{"formula": "AgPtB", "sg": "P-3m1", "case": "-1% uniaxial strain along [11-20]", "xc": "r2SCAN", "remark": "doubtful: the cells may differ in a second way, such as a distortion that only some of them made, so their differences needn't come from the stated change", "DOS within ~0.4 eV of EF [states/eV per atom]": 0.323}
{"formula": "Fe-Co-Ni compound Fe₂Co₅Ni₅", "sg": "C2/m, no. 12", "case": "(010) plane strained biaxially by -1%", "xc": "HSE06", "DOS within ~0.4 eV of EF [states/eV per atom]": 0.283, "spin polarisation near the Fermi level [%]": -27.74, "maximum local spin moment [Bohr magnetons]": 3.318}
{"formula": "Mn-Fe-Ni compound MnFe₃Ni₈", "sg": "Fmmm, no. 69", "case": "sheared by +4.5% between the [001] and [010] axes", "xc": "EV93", "DOS within ~0.4 eV of EF [states/eV per atom]": 0.864, "spin polarisation near the Fermi level [%]": -45.12, "maximum local spin moment [Bohr magnetons]": 3.132}
{"formula": "Cu-Au-In-Sn compound Cu₃AuIn₅Sn₃", "sg": "Cm, no. 8", "xc": "PBEsol", "DOS within ~0.4 eV of EF [states/eV per atom]": 0.339}
{"formula": "Ba₃Sr₃Zn₂CdGa₃", "sg": "Imm2, no. 44", "case": "cell parameters taken from Ba₃Sr₃Zn₂CdSn₃", "xc": "AM05", "DOS within ~0.4 eV of EF [states/eV per atom]": 0.747}
{"formula": "Sc6P2SbAs3", "sg": "Cm", "xc": "HSE06", "DOS within ~0.4 eV of EF [states/eV per atom]": 0.114}
{"formula": "Cr-Au compound CrAu₃", "sg": "P6₃/mmc, no. 194", "case": "moments aligned ↑↑↓↓", "xc": "r2SCAN", "DOS within ~0.4 eV of EF [states/eV per atom]": 0.390, "maximum local spin moment [Bohr magnetons]": 3.576, "energy relative to the ferromagnetically initialized state [meV per Cr atom]": -65.41}
{"formula": "Rh-Ni compound Rh₇Ni₅", "sg": "Pmm2, no. 25", "xc": "N12", "DOS within ~0.4 eV of EF [states/eV per atom]": 1.709, "spin polarisation near the Fermi level [%]": -8.01, "maximum local spin moment [Bohr magnetons]": 0.498}
{"formula": "vanadium tungsten selenide (VW₃Se₈)", "sg": "Pmm2, no. 25", "xc": "GFN1-xTB (tight binding)", "DOS within ~0.4 eV of EF [states/eV per atom]": 0.421}
{"formula": "Sn₂SSe₃", "sg": "Pmm2, no. 25", "xc": "LDA", "DOS within ~0.4 eV of EF [states/eV per atom]": 0.221}
{"formula": "Co-Al compound Co₃Al₅", "sg": "Cmmm, no. 65", "xc": "BEEF-vdW", "DOS within ~0.4 eV of EF [states/eV per atom]": 0.517}
{"formula": "scandium zirconium oxide (Sc₄ZrO)", "sg": "C2/c, no. 15", "xc": "PBEsol", "DOS within ~0.4 eV of EF [states/eV per atom]": 1.134}
{"formula": "platinum palladium selenide (Pt₂PdSe₆)", "sg": "P3̄1m, no. 162", "case": "ordered, space group P3̄1m, 33% unlike pairs", "xc": "OFR2", "DOS within ~0.4 eV of EF [states/eV per atom]": 0.315}
{"formula": "HfW3Se5Te3", "sg": "P3m1", "xc": "PBEsol+SOC", "DOS within ~0.4 eV of EF [states/eV per atom]": 0.510}
{"formula": "Zr-Ti-Cu-Ag compound Zr₄Ti₄CuAg₃", "sg": "Cm, no. 8", "case": "biaxially strained by +3% in the (010) plane, cell otherwise fixed", "xc": "PBEsol", "DOS within ~0.4 eV of EF [states/eV per atom]": 0.912, "strain-induced change in total energy [meV atom⁻¹]": 24.23, "⟨σ∥⟩ (tension positive) [GPa]": 6.847}
{"formula": "barium manganese nitride (BaMn₂N₃)", "sg": "Cmcm, no. 63", "xc": "PBEsol", "DOS within ~0.4 eV of EF [states/eV per atom]": 0.586}